DFT results

formula	symmetry	case	method	remark	result
GaAl4PAs4	R3m	-	DFT (PBEsol)	-	electron effective mass 0.33 m_e
trigonal La₂Au₆Zn	P3̄m1	-	vdW-DF3-opt2	-	density of states within about 0.2 eV of the Fermi level 0.418 states/eV per atom
orthorhombic TiZr₂C₂	Immm	+2% biaxial strain in the (001) plane	PET-OMat-S (machine-learned potential)	-	energy relative to the unstrained cell 12.74 meV/atom; mean in-plane stress, positive in tension 6.604 GPa
tetragonal TiAu₄	I4/m	-3% uniaxial strain along [110]	SevenNet-0 (machine-learned potential)	-	volume 17.4 Å³/atom
orthorhombic Co₄Ni	Immm	+2% biaxial strain in the (100) plane, other dimensions held	DFT (PBEsol)	doubtful	energy relative to the unstrained cell 13.47 meV/atom
rhombohedral AgF₂H	R3̄m	at 4 GPa	DFT (PBEsol)	without LO-TO splitting	highest zone-center phonon 1766 cm-1
orthorhombic Ir₅Co	Amm2	spins parallel	DFT (PBEsol)	-	lattice constant a 4.319 Å; lattice constant b 8.077 Å; lattice constant c 4.663 Å; density 20.83 g/cm³; mean distance to the nearest neighbour 2.649 Å
YSi3	I4/mmm	-	optB88-vdW	-	density of states within about 0.4 eV of the Fermi level 0.363 states/eV per atom
tetragonal Sc₂VAsO₈	I4̄	-	DFT (PBEsol)	-	electron effective mass 3.35 m_e
tetragonal Cd₄SnSe₅	I4̄	on the lattice of Cd4ZnSe5	r2SCAN meta-GGA	-	hole mass (harmonic mean over directions) 3.459 m_e
orthorhombic TaTiMn₄B₂	Amm2	-	SOGGA	-	magnetic moment 0.13 μB/atom
monoclinic Ca₂LaNbO₆	C2/m	on the lattice of Sr2LaNbO6	sX-LDA	-	calculated band gap 4.21 eV